DFT results

According to vdW-DF2, the (100) surface plane of lead cadmium sulfide Pb₄CdS₅ [Immm, orthorhombic] (8.2 Å film) (remark: doubtful: the cells may differ in a second way, such as a distortion that only some of them made, so their differences needn't come from the stated change) has an ionization potential (IP) of 5.09 eV.
At the GGA-PBEsol level, zirconium on the titanium site (site 2 of 2) in titanium gallium carbide Ti₈GaC₄ [I4/m, tetragonal] (12.5% Zr) shows a density of states within about 0.4 eV of the Fermi energy of 0.603 states/eV per atom.
At the r2SCAN+SOC level, VRu2Zn [P4/mmm] shows a density of states within about 0.4 eV of the Fermi energy of 0.655 states/eV per atom.
According to r²SCAN, the (100) surface of Au3Ag5 [I-4m2] (8.1 Å film) has a density of states within about 0.2 eV of the Fermi energy of 0.301 states/eV per atom.
At the r²SCAN level, the (001) surface of Na3Ca2BiO6 [Fddd] (10.0 Å film) shows a surface formation energy of 1.06 J m⁻².
According to r2SCAN+SOC, the (112̄0) surface plane of strontium magnesium gold germanide SrMgAu₂Ge₂ [P3̄m1, trigonal] (11.1 Å film) has a surface formation energy of 0.90 J m⁻².
According to vdW-DF, BaSr3V2O8 [Amm2] (remark: doubtful: it includes the strain energy of another functional's geometry) has a formation enthalpy of -3.05 eV atom⁻¹.
According to optPBE-vdW, MnAu2Ga [Fm-3m] has a magnetization M of 0.97 μB per atom.
According to r²SCAN, In₂CuAgTe₃S [Cm, monoclinic] has a mass per unit volume of 5.742 g/cc, an average nearest-neighbor distance of 2.497 Å, a cell parameter a of 8.819 Å, a unit-cell parameter b of 8.698 Å, a c lattice constant of 7.522 Å and a β (conventional cell) of 125.1 deg.
According to GGA-PBEsol, hexagonal perovskite Ru₂Ba₃NaO₉ (remark: not the ground state) has a largest local magnetic moment (spin contribution) of 1.237 μB.
At the GGA-PBEsol level, Ti substituting for Cd in CdSiP2 [I-42d] (1 in 10) shows a substitution energy E_sub of 0.17 eV.
According to HSE, Sr4SiGeO8 [Cmmm] has a formation enthalpy of -2.73 eV atom⁻¹.
At the r²SCAN level, Be2HgZnTe4 [Cm] shows a m_e* of 0.14 m_e.
According to OFR2, the niobium sulfide Nb₂S [P4/nmm, tetragonal] has a density of states within about 0.2 eV of the Fermi energy of 0.670 states/eV per atom.
At the HISS level, bismuth on the antimony site in GaRbSbH [P3m1, trigonal] (1 in 9) shows a calculated largest gap near E_F of 1.592 eV and a calculated HOMO-LUMO gap of 1.592 eV.
At the GGA-PBEsol level, intermetallic AgPd₂Bi [P4/mmm, tetragonal] shows a V/N of 17.8 Å3/atom.
At the GGA-PBEsol level, intermetallic Pd₇Cu₂ [C2/m, monoclinic] shows an elastic-constant Debye temperature T_D of 316.3 K.
At the GFN1-xTB (tight binding) level, a neutral silicon self-interstitial in Ge₂Si₃ [Imma, orthorhombic] (50-atom cell) shows a calculated HOMO-LUMO gap of 0.000 eV.
According to r²SCAN, the (010) surface plane of hafnium zirconium titanium nitride Hf₂ZrTiN₂ [Amm2, orthorhombic] (11.2 Å film) has an average nearest-neighbor distance of 2.157 Å, a slab thickness between the outermost nuclei of 10.31 Å and a shortest interatomic distance of 2.079 Å.
At the HSE level, a neutral vacant yttrium site in yttrium scandium gallium nitride Y₂Sc₂GaN₅ [R3̄m, rhombohedral] (30-atom cell) (remark: doubtful: the moment doesn't fit the electron count, so bands are partly filled on this k-mesh) shows a calculated largest gap near E_F of 1.607 eV, a calculated HOMO-LUMO gap of 0.000 eV, a total spin moment per cell of 2.5 μB and a largest local magnetic moment (spin contribution) of 0.364 μB.
At the GGA-PBEsol level, arsenic on the nickel site in ilmenite nickel titanium trioxide [R3̄, rhombohedral] (1 in 8) (remark: not the ground state) shows a substitution energy E_sub of 0.56 eV.
According to r²SCAN, ScHfCoZn [P4mm] has a density of states within about 0.4 eV of the Fermi energy of 0.547 states/eV per atom and an electron spin polarization in an energy window around E_F of 16.77 %.
According to HISS, lanthanum on the barium site (10-fold site) in barium vanadium oxide Ba₂V₃O₉ [P2₁, monoclinic] (1 in 4) has a total spin moment per cell of 3 μB and a largest local magnetic moment (spin contribution) of 1.552 μB.
At the GGA-PBEsol level, neutral oxygen at an interstitial site in Al₄Ga₄N₇As [Cm, monoclinic] (32-atom cell, from the pure elements) shows an E_form of -1.17 eV.
At the GGA-PBEsol level, Ba2PbZr3O9 [C2] (remark: doubtful) shows a hole eff. mass (directional harmonic avg.) of 1.421 m_e.
According to GGA-PBEsol, lithium aluminum diselenide (LiAlSe₂) [I4̄2d, tetragonal] has a V/N of 22.9 Å3/atom.
According to r²SCAN, the (100) surface of Cr5NiS8 [P-1] (10.1 Å film) (remark: not the ground state) has a calculated electronic band gap of 0.00 eV.
According to GGA-PBEsol, a film with its surfaces parallel to the (110) planes of intermetallic Pt₂Ag₃ (about 9 Å thick ({210} on the underlying cubic axes), with Li for the outermost Ag) has a density of states within about 0.2 eV of the Fermi energy of 0.585 states/eV per atom.
According to r²SCAN, the (110) surface of YbBr2 [Pnnm] (9.3 Å film) has a surface formation energy of 0.24 J m⁻².
According to HSE, intermetallic UPtIn [P6̄2m, hexagonal] (remark: doubtful: it includes the strain energy of another functional's geometry) has a formation enthalpy of -0.97 eV atom⁻¹.
At the AM05 level, Co₂LaSiP [I4mm, tetragonal] shows a density of states within about 0.4 eV of the Fermi energy of 0.753 states/eV per atom, an electron spin polarization in an energy window around E_F of 11.45 % and a largest local magnetic moment (spin contribution) of 0.528 μB.
At the DFT-LDA level, a neutral selenium-on-copper antisite defect in Cu₃Ba₄O₆Se [Im3̄m, cubic] (28-atom cell) shows a density of states within about 0.4 eV of the Fermi energy of 0.176 states/eV per atom.